First-principles data

r2SCAN meta-GGA gives Bi6Co2NiO18 in P321 a net magnetization of 0.11 μB per atom.
PW91 gives HfIn2Si2Ti in P-3m1 a N(E) within ~0.2 eV of EF of 0.785 states/eV per atom.
DFT (PBEsol) gives AgF3Li2 in C2/m (remark: doubtful: it includes the strain energy of another functional's geometry) a ΔEf of -2.15 eV/atom.
DFT (PBE) predicts that As6CoCrSi6 in P21 has a ΔEf of -0.07 eV/atom.
r²SCAN+D3(BJ) gives Cd3Br4Cl2 in P-1 (-3.6% biaxial strain in the (100) plane) (remark: doubtful) a directionally averaged hole effective mass (harmonic mean) of 1.197 m₀.
DFT (PBEsol) predicts that Cr2Bi in I4/mmm (remark: doubtful) has an atomic volume of 16.6 Å3/atom.
DFT (PBE) gives O6ScSr2Ta in Pmm2 (uniaxial strain ε = +1.5% along [100]) a mean ε_trans of -0.327 %.
DFT (PBE) predicts that tetragonal diplatinum silicide (uniaxial strain ε = +1.5% along [001]) (remark: without LO-TO splitting) has a top zone-centre optical mode of 318 cm-1.
DFT (PBEsol) gives HfNb2Si4Ti in Pmmm (at p = 10 GPa) a N(E) within ~0.2 eV of EF of 0.487 states/eV per atom.
PET-OMat-S (machine-learned potential) gives Si3P4 in P63/m (at 4 GPa) an atomic volume of 20.8 Å3/atom.
LAK gives KLaO6TiZr in F-43m an atomic volume of 13.3 Å3/atom.
PBE+U gives LiVAsO5 in Pnma (+1.5% uniaxial strain along [100]) a largest atomic spin magnetic moment of 1.036 Bohr magnetons.
r2SCAN meta-GGA predicts that A15 vanadium-gallium has a N(E) within ~0.2 eV of EF of 1.706 states/eV per atom.
PBE+D3(BJ) predicts that tetragonal lanthanum oxide chloride in P4/nmm has a CBM effective mass of 0.89 m₀.
DFT (PBEsol) predicts that GePt2SiTi2 in P-4m2 (uniaxial strain ε = -3.6% along [100]) has a lowest optical phonon frequency at Γ (imaginary shown as negative) of 111.7 cm-1.
CHGNet 0.3.0 (machine-learned potential) predicts that Co3Ni3Pt2 in P-4m2 (+1% biaxial strain parallel to (001)) has an atomic volume of 12.2 Å3/atom.
DFT (PBE) gives Al2GaN4Sc in P-42m a directionally averaged hole effective mass (harmonic mean) of 2.626 m₀.
DFT (PBE) predicts that Cr2GeP in P-6m2 has a theoretical density of 6.627 g/cm^3, a ⟨dNN⟩ of 2.347 angstrom, a unit-cell parameter a of 3.028 angstrom, a unit-cell parameter c of 6.552 angstrom and a ⟨dNN⟩ (Ge site, 6-fold coordination) of 2.501 angstrom.
DFT-LDA predicts that CuAu-ordered Ga2AsSb in P-4m2 (+1.2% biaxial strain in the (001) plane) has a strain energy of 2.155 meV per atom and an average in-plane normal stress (+ tensile, − compressive) of 1.133 GPa.
PET-MAD-S 1.6 (machine-learned potential) gives BInSb2 in P3m1 an atomic volume of 25.5 Å3/atom.
DFT (PBEsol) predicts that CsInS3 in P21/c has a directionally averaged hole effective mass (harmonic mean) of 1.859 m₀.
r2SCAN meta-GGA predicts that CrCs2F6Rb in Fm-3m has a net magnetization of 0.30 μB per atom.
DFT-LDA predicts that AuNi in C2/m (-3% biaxial strain parallel to (100)) has a theoretical electronic band gap of 0.00 eV.
DFT-LDA predicts that silver gallate in R3m (remark: doubtful) has a N(E) within ~0.2 eV of EF of 0.195 states/eV per atom.
PET-OMAD-S (machine-learned potential) gives N2NbRu in Pmm2 an atomic volume of 10.7 Å3/atom.
revTPSS predicts that VCoNiSi6 in I4mm (+3% biaxial strain in the (001) plane) has a N(E) within ~0.2 eV of EF of 0.379 states/eV per atom.
DFT (PBEsol) predicts that AgAl3Cu2O6 in C2/m (-0.5% biaxial strain parallel to (001)) has a directionally averaged hole effective mass (harmonic mean) of 1.397 m₀, a strain energy of 0.415 meV per atom and an average in-plane normal stress (+ tensile, − compressive) of -1.105 GPa.
DFT (PBEsol) gives C2SiZr in R3m (remark: doubtful) a static εr of 20.8.
WC gives BaNi2GeAs in C2/m (C2/m order with 56% unlike pairs) (remark: doubtful: it includes the strain energy of another functional's geometry) a ΔEf of -0.60 eV/atom.
HSE06@PBE gives WMo3S6Se2 in Cm (+4.5% biaxial strain in the (100) plane) a theoretical electronic band gap of 0.66 eV.
DFT-LDA predicts that rutile SnO2 in P42/mnm (-2% uniaxial strain along [001]) has a strain energy of 5.037 meV per atom and a longitudinal stress in uniaxial tension (+) or compression (−) of -6.958 GPa.
DFT (PBE) predicts that HfTiO4 in P21/m (+2.4% biaxial strain in the (010) plane) has a CBM effective mass of 1.47 m₀.